Calculated properties

formula & symmetry & functional & remark & magnetic moment [μB/atom] \\
\hline
tetragonal RbGa$_3$ & I$\bar{4}$m2, #119 & PBE & - & 0.00 \\
hexagonal RbNiBr$_3$ & P6$_3$/mmc, #194 & r2SCAN & - & 0.00 \\
rhombohedral Ba$_2$BiFeO$_6$ & R$\bar{3}$m, #166 & r²SCAN+U & - & 0.00 \\
orthorhombic KNb$_3$O$_8$ & Pmmn, #59 & r²SCAN+rVV10 & - & 0.00 \\
hexagonal FeInO$_3$ & P6$_3$/mmc, #194 & PBE & - & 0.00 \\
rhombohedral K$_3$Au$_3$PbPo & R3m, #160 & r²SCAN+rVV10 & - & 0.00 \\
cristobalite-type GeO$_2$ & P4$_1$2$_1$2, #92 & HSE06 & - & 0.00 \\
V2WReB4 & Imm2 & PBE & - & 0.00 \\
orthorhombic K$_2$SiO$_3$ & Cmcm, #63 & HSE06 & - & 0.00 \\
trigonal CoPt$_2$Hf$_3$Se$_{12}$ & P$\bar{3}$1m, #162 & r²SCAN+rVV10 & - & 0.00 \\
Li2Mn2O5 & P-1 & r2SCAN & - & 0.00 \\
cubic Ba$_3$BiO & Pm$\bar{3}$m, #221 & PBE & - & 0.00 \\
Nb$_5$SiB$_2$ T2 phase & - & PBE & - & 0.00 \\
Cr3V2S6Cl2 & P-3m1 & r2SCAN & the magnetic order is undecided & 0.00 \\
hexagonal BeReN$_2$ & P6$_3$mc, #186 & r2SCAN & - & 0.00 \\
tetragonal Nb$_5$Se$_4$ & I4/m, #87 & r2SCAN & - & 0.00 \\
tetragonal Li$_2$TlPS$_4$ & I$\bar{4}$2m, #121 & r²SCAN+rVV10 & - & 0.00 \\
Na3Mn2Cl8 & C2/c & HSE06 & - & 0.00 \\
LiBe2H5 & P21 & PBE & - & 0.00 \\
cubic LiH & F$\bar{4}$3m, #216 & PBE & - & 0.00 \\
tetragonal Ca$_2$PrPbN & P4/mmm, #123 & PBE & 4f moments left out & 0.00 \\
hexagonal Ta$_2$Ni$_3$Si & P6$_3$/mmc, #194 & PBE & - & 0.00 \\
cubic Hf$_2$OsSi & Fm$\bar{3}$m, #225 & r2SCAN & - & 0.00 \\
tetragonal CoVMoO$_6$ & P$\bar{4}$2$_1$m, #113 & r2SCAN & - & 0.44 \\
Hf2SiO6 & P-1 & r2SCAN & - & 0.00 \\
triclinic Li$_3$Mn$_2$O$_5$ & P$\bar{1}$, #2 & r²SCAN+U & - & 0.70 \\
MgZr5 & R-3m & r2SCAN & - & 0.00 \\
trigonal Ca$_5$Se$_4$I$_2$ & P$\bar{3}$m1, #164 & r²SCAN+rVV10 & - & 0.00 \\
orthorhombic Pd$_2$ClF$_3$ & Pmn2$_1$, #31 & r²SCANh & - & 0.00 \\
orthorhombic AcThTaO$_6$ & Cmc2$_1$, #36 & r2SCAN & - & 0.00 \\
tetragonal KCu$_2$IBr$_2$ & P$\bar{4}$m2, #115 & r2SCAN & - & 0.00 \\
orthorhombic Rb$_2$CoSe$_2$ & Ibam, #72 & r²SCAN+rVV10 & - & 0.00 \\